Computed values

Formula	Space group	System	Functional	Remark	Calculated energy band gap [eV]	experimental value
orthorhombic strontium dihydride	-	-3.6% biaxial strain in the (001) plane, other dimensions held	HSE06@PBE	-	4.14	-
orthorhombic PtRuO4	Cmmm, orthorhombic	+0.5% uniaxial strain along [010]	DFT-PBEsol	-	0.00	-
aluminium antimonide	-	-	DFT-HSE06	-	1.86	band gap = 1.58 eV (sphalerite, 300 K, indirect)
Ta4CN3	Pm-3m	-	DFT-r2SCAN	-	0.00	-
orthorhombic SnPbO2	Pma2, orthorhombic	-1% biaxial strain in the (001) plane	LAK	-	1.89	-
4H-carborundum	P63mc, hexagonal	-4.5% biaxial strain in the (0001) plane, other dimensions held	HSE06@PBE	-	2.81	unstrained SiC (4H, P63mc): band gap = 3.23 eV (indirect)
TiS2	P63/mmc	-	DFT-PBEsol	-	0.00	TiS2 (C6 (CdI2 type), P-3m1): optical gap = 0.7 eV (298 K, near-stoichiometric, slightly Ti-rich)
monoclinic ordered Sn0.6Si0.4	Cm, monoclinic	-	B3LYP	-	0.97	-
In4AlAs5	R3m	-	TPSS	doubtful: the gap is so narrow that the bands may be crossed or inverted	0.10	-
matlockite-type BaFCl	-	-	DFT-PBEsol	-	5.24	-
monoclinic H2CdGeO4	Pm, monoclinic	+1% biaxial strain in the (001) plane, other dimensions held	mBJ	-	3.24	-
orthorhombic zinc tin nitride	Pna21, orthorhombic	-	rev-vdW-DF2	-	0.23	-